First-principles data

Q: What does PBEsol ΔSCF on r2SCAN+rVV10 geometries give for a surface O atom (bonded to 2 H and Hf; donating an H bond to O; 0.4 Å above the adsorbate-free surface's top heavy atom) beside reacted BuPO3H2 (split into C4H10O3P (on Hf) and H (on O)) on (-111)-oriented monoclinic HfO2 after surface hydroxylation (2.3 × 10¹⁴ terminal and 2.3 × 10¹⁴ bridging OH groups/cm²) (at a coverage of 0.76/nm²) (remark: its lab check passed, but had no case like this; other products may be lower)?
A: The O 1s core-electron binding energy (CEBE) from the adsorbate-free substrate's vacuum level on a scale anchored to one measured line is 538.42 eV and the E_B(O 1s) − E_B(substrate O 1s) is 3.07 eV.

Task: estimate the PBEsol ΔSCF on r2SCAN+rVV10 geometries result for an O atom (bonded to C and Ti; one of 3 alike) of intact adsorbed Ti(OMe)4 on amorphous SiO2 with 4.1 OH per nm² (coverage 0.69 per nm²) (remark: its lab check passed, but had no case like this; one small patch, and a learned potential made the glass; the surface is metastable, as it has a lower form).
Answer: O 1s core-electron binding energy (CEBE) from the adsorbate-free substrate's vacuum level on a scale anchored to one measured line 537.23 eV and E_B(O 1s) − E_B(substrate O 1s) -0.94 eV

Q: What does RPBE ΔSCF on r2SCAN+rVV10 geometries give for an O atom (bonded to C; O-C 1.14 Å; one of 3 alike) of intact adsorbed Mo(CO)6 on Ir(111) (clean surface) (at a coverage of 0.98/nm²) (remark: its lab check passed, but had no case like this; at best metastable, as a reacted form is lower; a charge-transfer final state, so the main line may lie higher)?
A: The O 1s binding energy (referenced to the Fermi level, calibrated to one measured line) is 532.15 eV.

Q: What does HSE06 ΔSCF on r2SCAN+rVV10 geometries give for a surface O atom (bonded to 5 Al; 2.2 Å below the adsorbate-free surface's top heavy atom; one of 2 alike) beside reacted GaMe3 (split into CH3Ga (on O) and 2 × CH3 (on Al)) on pristine (0001) facet of α-phase Al2O3 (at a coverage of 0.73/nm²) (remark: its lab check passed, but had no case like this; other products may be lower)?
A: The O 1s core-electron binding energy (CEBE) from the adsorbate-free substrate's vacuum level on a scale anchored to one measured line is 535.64 eV and the E_B(O 1s) − E_B(substrate O 1s) is 0.40 eV.

Task: estimate the r2SCAN ΔSCF result for an O atom (bonded to 3 W at 2.00 to 2.12 Å; 1.1 Å outside the electrode's outer plane) in a stack of amorphous SiO2 between W(110) electrodes with 1.8 more O per nm² (remark: atoms' shifts narrowly missed their lab check; one small model of the interface; the stack has a lower, rebuilt form; the oxide's binding energies are probably too high).
Answer: O 1s binding energy relative to the Fermi level, calibrated to one measured line 530.56 eV

Q: What does r2SCAN ΔSCF on r2SCAN+rVV10 geometries give for an O atom (bonded to H and C, and to Ta of the surface) of intact adsorbed acetic acid on adsorbate-free cubic-phase TaN(100) with structural distortion (at a coverage of 0.65/nm²) (remark: its lab check passed, but had no case like this; the thin slab distorts; the surface is metastable, as it has a lower form; the slab is probably too thin, so it may be 0.4 eV off; at best metastable, as a reacted form is lower)?
A: The O 1s binding energy (referenced to the Fermi level, calibrated to one measured line) is 533.66 eV.

Task: estimate the PBEsol ΔSCF on r2SCAN+rVV10 geometries result for a surface O atom (bonded to 3 Mo, and to Ta of the adsorbate; 0.4 Å above the adsorbate-free surface's top heavy atom; one of 2 alike) beside reacted Ta(NMe2)5 (split into C8H24N4Ta (on Mo and O) and C2H6N (on Mo)) on p(2×1)-O/Mo(110) (0.5 ML, threefold hollow) (at a coverage of 0.89/nm²) (remark: its lab check passed, but had no case like this; other products may be lower).
Answer: O 1s binding energy (referenced to the Fermi level, calibrated to one measured line) 530.95 eV

Task: estimate the r2SCAN ΔSCF result for an O atom (bonded to 1 Ti at 2.23 Å and 4 Hf at 2.27 to 2.52 Å; 2.2 Å into the amorphous HfO2 from the electrode's outer plane) in a stack of TiN(001)/amorphous HfO2/TiN(001) (remark: atoms' shifts narrowly missed their lab check; one small model of the interface; the stack has a lower, rebuilt form; the oxide's binding energies are probably too high).
Answer: O 1s binding energy relative to the Fermi level, calibrated to one measured line 531.28 eV